At the SevenNet-l3i5 (machine-learned potential) level, the Ag2In3(110) surface [C2/m] (9.0 Å film) shows a specific surface energy of 0.36 J m⁻². According to DFT (LDA), the Ni2SnSb(001) surface [Pmmn] (13.5 Å film) has an average DOS within approximately ±0.2 eV of the Fermi level of 0.594 states/eV per atom. According to DFT (LDA), the Ga3NPSb(100) surface [Imm2] (5.5 Å film) has a specific surface energy of 0.77 J m⁻². According to DFT-HSE06, C substituting for N (next to 1 Nb, 3 Ta and 2 V) in Ta2NbVN4 [Pmm2] (1 in 16) has a ΔE_sub of 1.84 eV. According to DFT-PBEsol, MoSi2-type Au2Al has a volume of 16.1 Å³ per atom. At the HSE12 level, Ba3LaTi4O12 [P4/mmm] shows an average DOS within approximately ±0.4 eV of the Fermi level of 0.167 states/eV per atom. At the DFT-r2SCAN level, the (010) surface of TaMoN [Cm] (7.3 Å film) shows a specific surface energy of 2.85 J m⁻². At the DFT-HSE06 level, Ti2N2Se [C2/m] shows a computed bandgap of 0.00 eV.